Ga2AlP3 [#44], neutral native gallium interstitial (Ga_i), 30-atom cell
functional: PBEsol
maximum host-atom displacement: 0.244 Å

Ge4STe3 [Pm], neutral Te-on-Ge antisite (site 4 of 4), 32-atom cell
functional: r²SCAN
maximum host-atom displacement: 0.589 Å

Ga5AlN6 [#8], neutral interstitial copper (Cu_i), 36-atom cell
functional: PBE
maximum host-atom displacement: 0.146 Å

HfSiC2 [#160], neutral interstitial hydrogen (H_i), 28-atom cell
functional: r²SCAN
maximum host-atom displacement: 0.142 Å

Nb5Te4 [#87], neutral interstitial hydrogen (H_i), 27-atom cell
functional: PBEsol
maximum host-atom displacement: 0.167 Å

PbCdTe2 [#166], neutral interstitial hydrogen (H_i), 28-atom cell
functional: PBEsol
maximum host-atom displacement: 0.194 Å

ScInGaN3 [#156], neutral native nitrogen interstitial (N_i), 24-atom cell
functional: PBEsol
maximum host-atom displacement: 0.582 Å

rock-salt InN, neutral interstitial boron (B_i), 32-atom cell
functional: PBE
maximum host-atom displacement: 0.727 Å

Pt2Al3 [#164], neutral native platinum interstitial (Pt_i), 30-atom cell
functional: r²SCAN
maximum host-atom displacement: 0.145 Å

AlIn3NSb3 [R3m], neutral In-on-Al antisite, under +1.2% of biaxial strain in the (0001) plane (on the ordered crystal's own axes), 32-atom cell
functional: PBEsol
maximum host-atom displacement: 0.272 Å

CoS2 [#205], neutral interstitial nitrogen (N_i), 24-atom cell
functional: PBEsol
maximum host-atom displacement: 0.512 Å

La2Pt3AuSi4 [#5], neutral interstitial nitrogen (N_i), 30-atom cell
functional: PBEsol
maximum host-atom displacement: 0.205 Å

ordered Si0.5Ge0.5 [#53], neutral native germanium interstitial (Ge_i), under -3% of biaxial strain in the (001) plane, 32-atom cell
functional: PBEsol
maximum host-atom displacement: 1.481 Å

ordered Sn0.75Si0.25C [#215], neutral interstitial oxygen (O_i), 32-atom cell
functional: PBE
maximum host-atom displacement: 0.613 Å

ordered Cd0.5Zn0.5S0.5Se0.5 [#156], neutral native cadmium interstitial (Cd_i), under +1% of biaxial strain in the (0001) plane (on the ordered crystal's own axes), 36-atom cell
functional: PBE
maximum host-atom displacement: 0.156 Å

TiMoN2 [#164], neutral interstitial boron (B_i), 36-atom cell
functional: PBEsol
maximum host-atom displacement: 0.111 Å

CdS [#119], neutral native sulfur interstitial (S_i), under +2% of biaxial strain in the (001) plane, 32-atom cell
functional: PBE
maximum host-atom displacement: 1.093 Å

beta-Si3N4, neutral native silicon interstitial (Si_i), 28-atom cell
functional: PBEsol
maximum host-atom displacement: 0.271 Å

Sn3Si3N8 [P-6], neutral N vacancy (next to 1 Si), 28-atom cell
functional: r²SCAN
remark: doubtful: the cell's symmetry or starting geometry may have kept it from a lower structure
maximum host-atom displacement: 0.784 Å

HfO2 [P42/nmc], neutral O vacancy, under +2.25% of biaxial strain in the (001) plane, 24-atom cell
functional: LDA
maximum host-atom displacement: 0.084 Å

ordered AlAs0.5Sb0.5 [#160], neutral interstitial lithium (Li_i), 28-atom cell
functional: PBEsol
maximum host-atom displacement: 0.096 Å

Janus PtSSe [#156], neutral interstitial copper (Cu_i), 27-atom cell
functional: PBE+D3(BJ)
maximum host-atom displacement: 0.217 Å

Pb2ZrTiO6 [P4mm], neutral O vacancy (next to 1 Zr), 30-atom cell
functional: PBE
maximum host-atom displacement: 0.600 Å

HfZrTiGeO8 [I-4], neutral O interstitial, 24-atom cell
functional: PBEsol
maximum host-atom displacement: 0.695 Å